Simulation summary

1. Mn4Co8ZnIn3 (Pm-3m): DFT (PBEsol) ΔH$_{mix}$ relative to MnCo$_2$Zn (Fm-3m) and MnCo$_2$In (Fm-3m) 6.675 meV atom⁻¹, Hill-averaged shear modulus G$_H$ 76.74 GPa, modulus of elasticity (Hill average) 202.5 GPa, highest Γ-point phonon frequency of the simulation cell 281.5 cm^-1, Hill-averaged Poisson ratio 0.320, longitudinal wave speed c$_L$ in a polycrystal 5.583 km s⁻¹